DFT results

Formula	Space group	System	Theory	Remark	ω_max(Γ) [cm^-1]	measured
Ga5P2AsSb2	I-4m2	-	GAM	without LO-TO splitting	329	-
beta-SnTe	-	uniaxial strain ε = +1% along [110]	GGA-PBEsol	without LO-TO splitting	29	unstrained SnTe (rock salt, Fm-3m): zone-centre TO phonon = 25.8 cm⁻¹ (4 K)
Cd3Hg3Se5Te	P3m1	-	GGA-PBEsol	without LO-TO splitting	187	-
NaVOCl4	C2	-	BEEF-vdW	without LO-TO splitting	971	-
BaPbCdO2Cl2	Cm	lattice fixed to that of SrPbCdO2Cl2	r²SCAN	without LO-TO splitting	538	-
SrSn4Se5	Immm	uniaxially strained by -3% along [010], zero transverse strain	r²SCAN	without LO-TO splitting	214	-
BeHg3TeS3	R3m	uniaxial strain ε = -1.6% along [1-100]	HSE	without LO-TO splitting	508	-
Ti2N	R-3m	-	r²SCAN	without LO-TO splitting	617	-
InGa3Te3Se	P3m1	-1.5% biaxial strain parallel to (0001)	rVV10	without LO-TO splitting	271	-
Nb5Ni	Cmmm	(001) plane strained biaxially by +2%, remaining dimensions unchanged	GGA-PBEsol	without LO-TO splitting	239	-
CsInW2O8	P-3m1	-2% biaxial strain parallel to (10-10)	GGA-PBEsol	without LO-TO splitting	1005	-
wurtzite MgTe	P6_3mc	-0.75% biaxial strain parallel to (0001)	GGA-PBEsol	without LO-TO splitting	265	-
CuTlO2	R-3m	-	HISS	without LO-TO splitting	664	-
chalcopyrite GaAlAs2	-	-	GGA-PBEsol	without LO-TO splitting	358	-
BaCu2Ni	R3m	-	PET-OMat-S (machine-learned potential)	without LO-TO splitting	231	-
WMo3SSe7	P3m1	-	rVV10	without LO-TO splitting	407	-
Cs2CuAuO4	Amm2	-	HSE	without LO-TO splitting	660	-
Ca2PbBr6	C2/m	+1.2% biaxial strain parallel to (001)	HSE06+D3(BJ)	without LO-TO splitting	230	-
PbMgSe2	R3m	-	r²SCAN+rVV10	without LO-TO splitting	279	-
TaTiSiC3	P3m1	-	MACE-MPA-0 (machine-learned potential)	without LO-TO splitting	664	-
Cu2Lu2STe3	C2	on the lattice of Cu2In2STe3	MACE-MPA-0 (machine-learned potential)	without LO-TO splitting	317	-
Ca2Y2AgAuSe2Te4	Amm2	-	GGA-PBEsol	without LO-TO splitting	177	-
Cs2KRhF6	Fm-3m	-	r²SCAN	without LO-TO splitting	536	-
SiSn	P6_3mc	-2% biaxial strain parallel to (0001)	r²SCAN	without LO-TO splitting	363	-
La6N4TeS	C2/m	-	MACE-MPA-0 (machine-learned potential)	without LO-TO splitting	306	-
PbSi2Ge3	P3m1	-	DFT-LDA	without LO-TO splitting	385	-
HfNb2N	P4/nmm	+3% biaxial strain in the (001) plane, other dimensions held	r²SCAN	without LO-TO splitting	524	-
WRu3	I4/mmm	-	HSE	without LO-TO splitting	223	-
Al2PAs	P3m1	-	r²SCAN	without LO-TO splitting	418	-
Ga4PAsSb2	R3m	under 6 GPa pressure	SevenNet-l3i5 (machine-learned potential)	without LO-TO splitting	375	-
SnCdSeTe	P6_3mc	-	rVV10	without LO-TO splitting	180	-
B3N2P	Imm2	+1.2% biaxial strain in the (100) plane	r²SCAN	without LO-TO splitting	980	-